{"formula": "the gas-phase dissociation Ti(OEt)4⁻ → Ti(OEt)3⁻ + OEt", "xc": "ωB97M-V//ωB97X-D3(BJ)", "remark": "not checked against measurements; a structure keeps a stray imaginary mode", "dissociation energy at 0 K [eV]": 4.30}
{"formula": "the reaction NH3* + Cl* → NH2* + HCl* on Si-terminated tetragonal MoSi2(112)", "xc": "rev-vdW-DF2", "N-H distance in the transition state (breaking bond) [Å]": 2.88, "H-Cl distance in the transition state (forming bond) [Å]": 1.30, "magnitude of the transition state's imaginary frequency (rigid slab) [cm-1]": 240, "net Bader charge on the adsorbate in the transition state [e]": -0.77, "zero-point correction to the forward barrier [eV]": -0.18}
{"formula": "monoclinic hafnium dioxide", "case": "(In_Hf + N_O) complex, charge +4, at a 3-fold site of O, C1 symmetry, local vibrational mode: the highest of 3, mainly a stretch of O-N", "xc": "RPBE at r2SCAN's lattice", "remark": "its lab check passed, but had no case like this; the structure may be metastable in r2SCAN", "harmonic wavenumber [cm-1]": 1287}
{"formula": "bare Ru(0001) surface", "case": "isopropoxodimethylaluminium adsorbed on a full inhibitor layer of (dimethylamino)trimethylsilane (bound by SiMe3(NMe2) → SiC5H14N* + ½ H2; 1.9 per nm²), less one molecule per cell,, in-plane cell area 1.57 nm²", "xc": "optB88-vdW//r2SCAN+rVV10", "remark": "not checked against measurements", "molecular adsorption energy (negative if bound) [eV]": -2.06}
{"formula": "P21/c ZrO₂", "case": "in-plane cell vectors of the polar phase's (011) plane scaled by +1% biaxial strain, own orientation of lowest energy", "xc": "r2SCAN+rVV10", "mean Born effective charge of Zr [e]": 5.33, "mean Born effective charge of O [e]": -2.66}
{"formula": "splitting of a free CHFI molecule into neutral CHF and I fragments", "xc": "CCSD(T)//ωB97X-D3(BJ)", "remark": "not checked against measurements", "bond dissociation energy at 0 K [eV]": 2.01}
{"formula": "SiC(ads) → C(ads) + Si(ads) on Ir(211)", "xc": "rev-vdW-DF2", "remark": "not checked against measurements", "reaction energy (each species adsorbed separately) [eV]": -0.86}
{"formula": "dimolybdenum nitride", "sg": "I4₁/amd, #141", "case": "Si randomly substituted for Mo, 18% of Mo sites, equivalent to 12.0 per 100 total lattice sites", "xc": "LDA on PBEsol geometries", "remark": "the perfect host distorts too; even the perfect host changes shape in PBEsol, so it may not keep this structure; a cell changed shape, which a film might not allow", "density of states at the Fermi level [states/(eV atom)]": 0.50}